Computed values

- one Sb atom on free-standing monolayer 1T-SnS2 with two S vacancies, one in each face and as close as they can be: HSE06+rVV10 on r2SCAN+rVV10 geometries (remark: the same calculation in r2SCAN+rVV10 missed its lab check) depth of the deepest binding site below the free-atom energy (positive if bound) 2.30 eV, energy at the penetration transition state, referenced to the free atom -0.22 eV, most favourable site energy, adatom on the perfect sheet taken as zero -1.61 eV, relative energy of the pass-through transition state (zero: adatom on pristine sheet) 0.47 eV
- gas-phase reaction Ru(MeCp)(dmpd) → Ru(dmpd) + MeCp, dmpd: 2,4-dimethylpentadienyl: CCSD(T)//PBE0-D3(BJ) (remark: not checked against measurements) bond dissociation enthalpy, ΔH_298 552.1 kJ/mol
- SiH3 on Si-terminated Mo3Si(110): optB88-vdW//rev-vdW-DF2 (remark: the same calculation in rev-vdW-DF2 missed its lab check) ΔE_form (ref. SiH4(g) and H2(g)) -0.98 eV
- supported Rh_6 cluster on bare TaC(100), best structure from the search, no reaction with the substrate: PBEsol (remark: the same calculation in r2SCAN+rVV10 missed its lab check; a larger cell may hold a lower, longer shape) binding energy per atom relative to isolated adatoms (positive = bound) 0.56 eV, E_(N−1) + E1 − EN (adsorbed clusters and isolated adatom) 0.77 eV, E/atom above the bulk metal 0.52 eV, mean adsorption energy per atom relative to free atoms (positive = exothermic) 6.15 eV, ΔE of fission into supported clusters of size 4 and 2 0.84 eV, ΔE of fission into supported clusters of size 3 and 3 0.68 eV
- HCl-dosed SiO2 (101) surface (α-cristobalite, initially 4.9 ≡Si-OH per nm², all single silanols) after adsorption of 4.9 HCl per nm², surface area of 1.63 nm² per cell: r2SCAN+rVV10 ⟨q_Bader⟩ before modification, surface O sites taking up 2 added H -1.46 e, mean net atomic charge (Bader) after modification, surface O with 2 added H neighbors -1.25 e
- monoclinic HfO2 (space group #14), selenium on the oxygen site (Se_{O}), 3-fold Hf-coordinated O site, mean distance 2.08 Å, total magnetic moment 0 μB for q = +6 and 1 μB for q = +5, metastable configuration for q = +5: HSE06 (remark: it has rearranged away from the named sites; one charge is never the lowest (negative U); an unsure charge correction) mass-weighted atomic displacement between the relaxed +6 and +5 charge states 4.21 amu^½ Å, largest atomic displacement between the +6 and +5 charge states 0.35 angstrom
- single aluminum atom on the (110) face of tantalum: transition-state theory on PBEsol with r2SCAN+rVV10's prefactor (remark: the same calculation in r2SCAN+rVV10 missed its lab check on barriers) k_hop per path along the easiest direction (T = 25 °C) 1.2e+06 s⁻¹, k_hop per path along the easiest direction (T = 100 °C) 2.6e+07 s⁻¹, k_hop per path along the easiest direction (T = 250 °C) 8.5e+08 s⁻¹, k_hop per path along the easiest direction (T = 400 °C) 5.9e+09 s⁻¹
- ScHCl2(ads) on Al3Sc(111) with Al/Sc termination: r2SCAN+rVV10//rev-vdW-DF2 (remark: the same calculation in rev-vdW-DF2 missed its lab check) formation energy w.r.t. Sc(s) + HCl(g) + H2(g) -5.55 eV
- polar o-phase (Pca21) Hf0.5Zr0.5O2 (011) film with 8 layers of metal ions and vacuum on both sides, polar axis c, Hf and Zr in alternate planes, with 1 × (O replaced by N on the positive face and O replaced by F on the negative face) per 37 Å² cell: r2SCAN+rVV10 (remark: not checked against measurements) mean bond length of N bound to 4 cations (inside the film) 2.13 Å, mean Bader charge of N bound to 4 cations (inside the film) -1.62 e
- acetylacetone (enol) adsorbed on fluorinated bixbyite Y2O3(111), with 3.1 bridging F per nm², coverage 0.52 per nm², reacted: split into C5H7O2 (on Y) and H (on O), 1 O-H bond opened: ωB97M-V//r2SCAN+rVV10 (remark: not checked against measurements; other products may be lower) reactive adsorption energy relative to the gas-phase molecule (negative = exothermic) -2.80 eV
- fcc-Cu(111)/B32-LiAl(110) interface, sequence from the lowest layer up, 10:2 near-coincidence of surface cells, strains within 1.2%, 6° rotation between one crystal's close-packed rows and the next's: r2SCAN (remark: an idealized interface) Bader charge per area on the lower Cu (positive = electron loss) -6.0 e/nm², net Bader charge per unit area on the top LiAl 6.0 e/nm²
- Heusler Cu2TiIn (space group #225), r²SCAN geometry: PBEsol + Boltzmann transport with a constant relaxation time (remark: the same calculation in r2SCAN missed its lab check on Hall coefficients for a constant mean free path) ordinary Hall coefficient for ωcτ ≪ 1 at 295 K (RH < 0 for electrons) -2.31 ×10⁻¹⁰ m³/C
- Si(100)-(2×1), with one Cl on each dimer atom, Mo(CO)6 adsorbed, 1.18 nm² cell: r2SCAN+rVV10 (remark: not checked against measurements) molecular adsorption energy (negative if bound) -0.33 eV
- single Ni atom on free-standing monolayer 1H-WS2 with a single W vacancy, at the relaxed adatom position: r2SCAN+rVV10 Bader charge on the Ni atom 0.58 e, Hirshfeld spin population of Ni, N↑ − N↓ 0.00 μ_B, net spin moment 0 μ_B, shortest Ni–S interatomic distance 2.21 angstrom, shortest Ni–W interatomic distance 2.77 angstrom
- gas-phase ion-pair formation e⁻ + BHEt → BEt⁺ (rearranged) + H⁻ + e⁻: r2SCAN-D4//ωB97X-D3(BJ) (remark: not checked against measurements) thermodynamic threshold energy at 0 K 10.83 eV
- gaseous ZrCl2(OEt)⁻, singlet, anion of: dichloro(ethoxo)zirconium: ωB97M-V//ωB97X-D3(BJ) singlet–triplet splitting ΔEST (triplet minus singlet, no ZPE) 0.28 eV